First-principles data

| Crystal | Symmetry | Case | Functional | Remark | Result |
|---|---|---|---|---|---|
| GaInPSb | P3m1 | - | WC | - | volume 27 Å³ per atom |
| Sr3Ca3As4Bi2 | P-62m | - | r2SCAN | - | formation energy -1.2 eV per atom |
| KNaSr2Cl6 | R3 | - | PBEsol+D3(BJ) | - | mean electron effective mass 0.43 electron masses |
| SrMoO3 | Imma | -0.75% uniaxial strain along [001] | r2SCAN | doubtful | density of states within about 0.2 eV of the Fermi level 0.399 states/eV per atom |
| W5SiN6 | P3m1 | - | PBEsol | - | formation energy -0.4 eV per atom |
| Hf6VSb2 | P-62m | - | PBEsol | - | calculated band gap 0.0 eV |
| CoIr9Ru2 | P4/mmm | +2.4% biaxial (001) strain at constant perpendicular cell length | r2SCAN | doubtful | net magnetic moment 0.2 μB per atom |
| MgNaAsI6 | P312 | - | SevenNet-l3i5+D3(BJ) (machine-learned potential) | - | elastic constant C44 8.12 GPa; Poisson's ratio (Hill average) 0.316; longitudinal speed of sound in a polycrystal 2.733 km/s; transverse speed of sound in a polycrystal 1.418 km/s; elastic Debye temperature 144.2 K |
| Al4Ti2NiRh | Imm2 | - | HSE06 | - | calculated band gap 0.0 eV |
| HfV3O6 | R-3 | on the lattice of HfNb3O6 | r2SCAN | - | mean distance to the nearest neighbour 2.010 Å; mean distance from the V site to its 5 nearest neighbours 2.055 Å |
| Au3Cr | Pm-3m | - | LDA | - | density of states within about 0.2 eV of the Fermi level 0.529 states/eV per atom; mean Fermi velocity 4.484 10⁵ m/s; spin polarisation near the Fermi level 3.89 %; shear modulus (Hill average) 25.34 GPa; Young's modulus (Hill average) 72.52 GPa; elastic constant C11 194.2 GPa |
| PtRh5Fe2 | I4/mmm | - | MS-PBEl | - | net magnetic moment 1.0 μB per atom |